When tetragonal N1 Nb1 Ta1 in P4/nmm is calculated with PET-OMat-S (machine-learned potential), the compression modulus is 248 GPa.
When cubic ordered Mg₀.₅Zn₀.₅Al₂O₄ in F4̄3m is calculated with PET-OMAD-S (machine-learned potential), the compression modulus is 190 GPa.
We ran GW (G0W0 from PBE) on cubic boron nitride (under 20 GPa pressure) and found that its calculated bandgap energy is 6.14 eV. Experimentally, BN (cubic, F-43m) at ambient pressure has a band gap of 6.0 eV.
When trigonal Al2 B1 N3 in P3̄m1 is calculated with GGA-PBEsol, the density is 4.057 g/cm³, the nearest-neighbor distance averaged over all atoms is 1.917 Å, the unit-cell parameter a is 2.742 Å, the lattice parameter c is 6.711 Å and the mean B-site bond distance (CN = 6) is 1.861 Å.